[PBEsol (partly with r2SCAN force constants) + T-matrix] zinc-blende carborundum, cadmium incorporated on the silicon sublattice (Cd_Si), net charge -2 e (remark: not checked against measurements; the defect's scattering is probably a little low; a charged defect's resonance can depend on the cell's size; from a small supercell, whose images affect the defect strongly): lowest resonance frequency of phonon scattering from scattering phase shifts, sharp and broad resonances alike = 3.9 THz
[r2SCAN + T-matrix] ZnInGaO4 (R3m), V on Zn's site, ordered model, charge +1, 2 unpaired electrons (remark: not checked against measurements; the defect's scattering is probably a little low; a charged defect's resonance can depend on the cell's size; leaves out scattering by the defect's spin or reorientation; the real, disordered material conducts heat much less well): lowest resonance frequency of phonon scattering from scattering phase shifts, sharp and broad resonances alike = 3.0 THz